Calculated properties

## monoclinic ordered Bi2S1.5Te1.5 (No. 12), isolated sheet, 1 ML
PBE+D3 results
ionization energy: 5.45 eV

## TiPdGe (P31m), Si substituting for Ge (next to 3 Pd and 6 Ti), 1 in 9
DFT (PBE) results
lattice constant a: 6.627 Å
lattice constant c: 3.737 Å
mean distance from the doped site to its 9 nearest neighbours: 2.619 Å
change in volume per atom: -0.515 %

## rhombohedral YSc2GaN4 (No. 160), neutral Sc antisite on the Y site, relative to the pure elements, supercell of 32 atoms
DFT (PBE) results
formation energy: -0.61 eV

## alpha-quartz GeO2 (P3221)
HSE06 hybrid DFT results
computed band gap: 5.09 eV
lab value: band gap = 6.6 eV (hexagonal, quartz type)

## FeVO4-II, Mo-on-vanadium substitution, 1/6 substitution
DFT (PBE) results
remark: not the ground state
net spin moment of the cell: 29 μB
largest spin moment on one atom: 3.923 μB

## tetragonal InGa5Sc2N8 (No. 111)
HSE06 hybrid DFT results
computed widest gap near the Fermi level: 3.271 eV
computed gap between filled and empty levels: 3.271 eV

## In2GaAs3 (Imm2), (100) surface, 8.4 Å film
HSE06 hybrid DFT results
computed smallest direct gap: 1.672 eV

## YCuAsP (P4/nmm), Hf substituting for Y, 1 in 8
DFT (PBEsol) results
substitution energy: 0.98 eV